DFT results

Compound, Space group, Theory, Remark, Density of states within about 0.2 eV of the Fermi level [states/eV per atom], Largest spin moment on one atom [μB]
CdMn₂NAs, Cmcm, r²SCAN, doubtful: it relaxed to a cell whose proportions differ from the given one's by over 8%, 0.211, 3.451